First-principles data

α-quartz silica, fluorine at the oxygen position neighboring hafnium at the silicon position, charge 0, spin 1/2, about C1 symmetry, nucleus: O with 1 Si at 1.60 Å and 1 Hf at 1.91 Å, 4.58 Å from the atom with the most spin by hybrid DFT (HSE06) (remark: this charge is never the stable one) → Np↑ − Np↓ in the atom's PAW sphere 0.014 electrons
wurtzite gallium nitride (space group P63mc), lithium at the gallium position neighboring a fluorine interstitial defect, charge -2, spin 1/2, about Cs symmetry, nucleus: N with 4 Ga at 1.93 to 1.98 Å, 2.84 Å from the atom with the most spin, mean of 2 alike by hybrid DFT (HSE06) → Np↑ − Np↓ in the atom's PAW sphere 0.013 electrons